DFT results

| formula | case | functional | remark | result |
|---|---|---|---|---|
| amorphous In-Zn oxide (In:Zn = 2:1) | In atom (bonded to 5 O; to 6 O without the defect; 2.24 Å from the defect) at an O vacancy with one H 3.8 Å away (charge -1; as H on metal; the missing O was bonded to 3 In and 1 Zn; the metals nearest to the vacant site are Zn at 1.8 Å, In at 1.8 Å, In at 2.2 Å, Zn at 2.9 Å and In at 3.2 Å) | LAK on r²SCAN geometries | such values missed their lab check, which had only other elements; a learned potential made the glass; it may ionize in a larger cell; metals trap two of the electrons, and in HSE06 such forms are almost never as stable as charge +1 | ¹¹⁵In nuclear quadrupole coupling constant (C_Q) 256 MHz |
| amorphous In-Zn oxide (In:Zn = 5:1) | In atom (bonded to 5 O at 2.14 to 2.29 Å), defect-free, quenched sample 4 | r2SCAN | such values missed their lab check, which had only other elements; a learned potential made the glass | ¹¹⁵In nuclear quadrupole coupling constant (C_Q) 137 MHz; electric field gradient asymmetry parameter 0.20 |
| indium gallium oxide (amorphous, 2 In per 1 Ga) | In atom (bonded to 6 O at 2.15 to 2.20 Å), undefected host, quenched structure no. 6 | r2SCAN | such values missed their lab check, which had only other elements; a learned potential made the glass; the sign means little, as η is near 1 | ¹¹⁵In nuclear quadrupole coupling constant (C_Q) -65 MHz; electric field gradient asymmetry parameter 0.90 |
| amorphous In2O3 (a-In2O3) | In atom (bonded to 6 O at 2.03 to 2.41 Å), undefected host, quenched structure no. 6 | r2SCAN | such values missed their lab check, which had only other elements; a learned potential made the glass | ¹¹⁵In nuclear quadrupole coupling constant (C_Q) 288 MHz; electric field gradient asymmetry parameter 0.58 |
| amorphous In-Ga-Zn oxide (In:Ga:Zn = 3:1:1) | In atom (bonded to 5 O and 1 H; to 6 O without the defect; 1.99 Å from the defect) at an O vacancy holding two H (charge 0; as two H on metals; the missing O was bonded to 4 In; nearest metals In at 2.1 Å, In at 2.2 Å, In at 2.4 Å, In at 2.6 Å and In at 3.8 Å) | HSE06 on r²SCAN geometries | such values missed their lab check, which had only other elements; a learned potential made the glass; the structure isn't a minimum in HSE06 | ¹¹⁵In nuclear quadrupole coupling constant (C_Q) 145 MHz |
| amorphous In-Ga-Zn oxide (In:Ga:Zn = 3:2:1) | In atom (bonded to 6 O at 2.13 to 2.28 Å), defect-free, quenched sample 3 | HSE06 on r²SCAN geometries | such values missed their lab check, which had only other elements; a learned potential made the glass | ¹¹⁵In nuclear quadrupole coupling constant (C_Q) -113 MHz |